zero-bias junction of w-Al0.67Sc0.33N(0001) with Si-terminated CoSi2(111) on both sides, 8 cation planes thick, ordered alloy with zigzag chains of the rarer cation, fluorite-type CoSi2 strained to fit the film, abrupt single-domain model, polarized from bottom to top, with one N vacancy in the outermost layer at the top interface, one per 83 Å², neutral cell, planes counted from the interface that the polarization points away from; r2SCAN+rVV10 (remark: not checked against measurements; an electrode reconstructed); out-of-plane polar displacement of cations relative to anions in cation layer 7 0.50 Å; out-of-plane polar displacement of cations relative to anions in cation layer 8 0.62 Å
zero-bias junction of w-Al0.67Sc0.33N(0001) with Ti-terminated TiN(111) on both sides, 8 cation planes thick, ordered alloy with zigzag chains of the rarer cation, rock-salt TiN strained to fit the film, abrupt single-domain model, with Pt in place of the metal of the electrode's first plane at its top interface, polarized toward the top interface, planes counted from the interface that the polarization points away from; r2SCAN+rVV10 (remark: not checked against measurements; the electrode is strained by up to 5.6%; an electrode reconstructed); out-of-plane polar displacement of cations relative to anions in cation layer 7 0.58 Å; out-of-plane polar displacement of cations relative to anions in cation layer 8 0.56 Å
wurtzite Al0.67Sc0.33N(0001) film sandwiched between two Al(111) electrodes under short-circuit boundary conditions, 8 cation planes thick, ordered alloy with zigzag chains of the rarer cation, fcc Al strained to fit the film, abrupt single-domain model, polarized from bottom to top, with one N moved from the film's outermost layer into the electrode at the bottom interface, one per 55 Å², neutral cell, planes counted from the interface that the polarization points away from; r2SCAN+rVV10 (remark: not checked against measurements; an electrode reconstructed); out-of-plane polar displacement of cations relative to anions in cation layer 7 0.50 Å; out-of-plane polar displacement of cations relative to anions in cation layer 8 0.55 Å
wurtzite Al0.67Sc0.33N(0001) film sandwiched between two Mo(110) electrodes under short-circuit boundary conditions, 8 cation planes thick, ordered alloy with zigzag chains of the rarer cation, bcc Mo strained to fit the film, abrupt single-domain model, with Ta in place of the metal of the electrode's first plane at its top interface, polarized away from the top interface, planes counted from the interface that the polarization points away from; r2SCAN+rVV10 (remark: not checked against measurements); out-of-plane polar displacement of cations relative to anions in cation layer 7 0.52 Å; out-of-plane polar displacement of cations relative to anions in cation layer 8 0.56 Å